BNaPt₃ in P6/mmm, #191, Ga(Pt), substituted fraction x = 1/18 by r2SCAN+D3(BJ)-ATM => density of states within about 0.4 eV of the Fermi level 0.244 states/eV per atom
GePb in F4̄3m, #216, Al(Pb), doped with 6.25% aluminum by DFT-LDA => density of states within about 0.4 eV of the Fermi level 0.137 states/eV per atom
W4Ge3Si5 in Amm2 by r2SCAN meta-GGA => density of states within about 0.4 eV of the Fermi level 0.148 states/eV per atom
GeNiPd in Pmn2₁, #31 by r2SCAN meta-GGA => density of states within about 0.4 eV of the Fermi level 0.361 states/eV per atom
Al₂As₃Ga₂N in Pm, #6 by GGA-PBE (remark: doubtful) => density of states within about 0.4 eV of the Fermi level 0.129 states/eV per atom
MoTa₃ in Fm3̄m, #225 by GGA-PBEsol => density of states within about 0.4 eV of the Fermi level 1.020 states/eV per atom, Drude plasma energy (mean over directions) 8.491 eV, resistivity times mean free path, ρλ (mean over directions) 4.891 10⁻¹⁶ Ω m², energy of mixing from Mo and Ta in the Im-3m structure -68.61 meV/atom
CaMg4Y in F-43m, Mn substituting for Mg, 1 in 16 by optB86b-vdW => density of states within about 0.4 eV of the Fermi level 0.855 states/eV per atom, spin polarisation near the Fermi level -9.76 %, largest spin moment on one atom 3.656 μB
Li2Ca in Fd-3m by r2SCAN+D3(BJ) => density of states within about 0.4 eV of the Fermi level 0.690 states/eV per atom
C₄Si₃Ta in Cm, #8 by r2SCAN meta-GGA => density of states within about 0.4 eV of the Fermi level 0.278 states/eV per atom
ordered Si₀.₅Sn₀.₅ in P3m1, #156, Ga(Si) (next to 1 Si and 3 Sn), substituted fraction x = 1/12 by GGA-PBEsol => density of states within about 0.4 eV of the Fermi level 0.165 states/eV per atom
CaZn5 in P6/mmm, Al substituting for Zn (6-fold site), 10% Al by r2SCAN meta-GGA (remark: doubtful) => density of states within about 0.4 eV of the Fermi level 0.298 states/eV per atom
Fe₂MnNi₆Pd₃ in Pm, #6 by r2SCAN meta-GGA => density of states within about 0.4 eV of the Fermi level 0.526 states/eV per atom, spin polarisation near the Fermi level -48.22 %, largest spin moment on one atom 3.783 μB
AlGa₅N₄P₂ in P3m1, #156, V(Ga)⁰ (site 2 of 5), 36-atom supercell by GGA-PBE (remark: doubtful) => density of states within about 0.4 eV of the Fermi level 0.184 states/eV per atom
CN₅Ti₆ in P1̄, #2, V(N)⁰ (site 3 of 3), 24-atom supercell by r2SCAN+D3(BJ)-ATM => density of states within about 0.4 eV of the Fermi level 0.378 states/eV per atom
pyrite-type PtSb₂ in Pa3̄, #205, In(Sb), substituted fraction x = 1/16 by GGA-PBEsol => density of states within about 0.4 eV of the Fermi level 0.300 states/eV per atom
Cu₄Si₂Zr₃ in P31m, #157 by GGA-PBEsol => density of states within about 0.4 eV of the Fermi level 0.388 states/eV per atom
CsCl-type LiMg by GGA-PBEsol => density of states within about 0.4 eV of the Fermi level 0.415 states/eV per atom, shear modulus (Hill average) 17.32 GPa, Young's modulus (Hill average) 42.68 GPa, Poisson's ratio (Hill average) 0.232, longitudinal speed of sound in a polycrystal 6.178 km/s, transverse speed of sound in a polycrystal 3.648 km/s
P₂RuW in Pmn2₁, #31 by revPBE => density of states within about 0.4 eV of the Fermi level 0.615 states/eV per atom
WMo3N4 in P-3m1, Sb substituting for W, 1 in 4 by GGA-PBE => density of states within about 0.4 eV of the Fermi level 0.406 states/eV per atom
Al₁₃Os₄ in C2/m, #12 by GGA-PBE => density of states within about 0.4 eV of the Fermi level 0.253 states/eV per atom
CoCu₂Ni in Cm, #8 by AM05 => density of states within about 0.4 eV of the Fermi level 1.035 states/eV per atom, spin polarisation near the Fermi level -62.01 %, largest spin moment on one atom 1.670 μB
TaNbAl6 in C2/m by GGA-PBE => density of states within about 0.4 eV of the Fermi level 0.165 states/eV per atom
MoReS₈Sn₂ in P3m1, #156, V(S)⁰ (site 1 of 8), 36-atom supercell by DFT-LDA => density of states within about 0.4 eV of the Fermi level 0.341 states/eV per atom
CoFeNiPt in P4/mmm, #123, Ni(Pt)⁰, 32-atom supercell by GGA-PBE => density of states within about 0.4 eV of the Fermi level 0.838 states/eV per atom, spin polarisation near the Fermi level -44.65 %, net spin moment of the cell 44 μB, largest spin moment on one atom 2.889 μB
S₂ScSi₂V in P4mm, #99, In(Si), substituted fraction x = 1/8 by r2SCAN meta-GGA => density of states within about 0.4 eV of the Fermi level 0.315 states/eV per atom, spin polarisation near the Fermi level 25.52 %, largest spin moment on one atom 1.638 μB
B₅Mo₉P in C2/m, #12, well-separated dopants by GGA-PBE => density of states within about 0.4 eV of the Fermi level 0.608 states/eV per atom, interaction energy of the pair (negative for attraction) -0.083 eV
Al₈Co₄Hf in C2/m, #12, Co(Al)⁰ (next to 6 Al and 4 Co), 26-atom supercell by GGA-PBEsol => density of states within about 0.4 eV of the Fermi level 0.722 states/eV per atom
AlB2-type B₂Ti by rSCAN => density of states within about 0.4 eV of the Fermi level 0.124 states/eV per atom
CoNiTe₂ in P3̄m1, #164, Sb(Te), doped with 8.33% antimony by GGA-PBEsol => density of states within about 0.4 eV of the Fermi level 0.804 states/eV per atom
HfPtS₂Te₂ in Pm, #6, P(S) (next to 1 Hf and 2 Pt), substituted fraction x = 1/8 by rev-vdW-DF2 => density of states within about 0.4 eV of the Fermi level 0.275 states/eV per atom
CGeTi₂ MAX phase, vanadium atom occupying a Ti lattice site, substituted fraction x = 1/16 by GGA-PBE (remark: doubtful: the average over energy may be far from the value at the Fermi level itself, and can even change the other way) => density of states within about 0.4 eV of the Fermi level 0.444 states/eV per atom
O₄TaV in Pmn2₁, #31 by r2SCAN+rVV10 => density of states within about 0.4 eV of the Fermi level 0.344 states/eV per atom, spin polarisation near the Fermi level 77.17 %, largest spin moment on one atom 1.780 μB